Computed values

Compound & Space group & System & Functional & Result \\
\hline
francium copper arsenide (Fr$_{3}$Cu$_{3}$As$_{2}$) & R$\bar{3}$m, rhombohedral & antimony dopant on an arsenic site (Sb$_\text{As}$), substituted fraction x = 1/8 & DFT (r2SCAN) & substitution energy E$_{sub}$ 0.26 eV \\
Zr$_{2}$TiGeO$_{8}$ (010) surface & Cmmm, orthorhombic & 10.0 Å thick film & hybrid DFT (HSE06) & electron affinity 5.28 eV \\
intermetallic AuAg$_{2}$In (100) surface & I4/mmm, tetragonal & 4.1 Å thick film & hybrid DFT (HSE06) & calculated VBM–CBM gap 0.00 eV \\
zirconium niobium nitride (ZrNb$_{2}$N$_{3}$) & P$\bar{6}$m2, hexagonal & - & DFT (r2SCAN) & lattice parameter a 3.028 angstrom; lattice constant c 16.73 angstrom \\